Crystal, Space group, System, Functional, Remark, ¹⁷O CQ [MHz], Voronoi atomic spin population ρ [electrons]
alpha-quartz SiO2, P3221, "Se on O's site, charge -1, spin 1/2, about C1 symmetry, nucleus: O with 2 Si at 1.61 to 1.62 Å, 4.97 Å from the atom with the most spin", r2SCAN on HSE06 geometries, this charge is never the stable one, -5.60, 0.018
monoclinic HfO2, -, "molybdenum substitutional on hafnium (Mo_Hf), charge -1, spin 3/2, about C1 symmetry, nucleus: O with 2 Hf at 2.00 to 2.11 Å and 1 Mo at 2.02 Å, 2.02 Å from the atom with the most spin", r2SCAN on HSE06 geometries, -, -1.37, 0.093
monoclinic GaInO4Zn, P2/m, "nitrogen-vacancy pair (N_O–V_O), Ga and Zn ordered in rows, charge 0, spin 1/2, on the O site with 2 Ga and 2 Zn at a mean 1.99 Å and the O site with 2 Ga and 2 Zn at a mean 2.03 Å, about C1 symmetry, nucleus: O with 1 Ga at 1.93 Å and 3 In at 2.22 to 2.23 Å, 1.93 Å from the atom with the most spin", r2SCAN on HSE06 geometries, this charge is never the stable one, -2.59, 0.067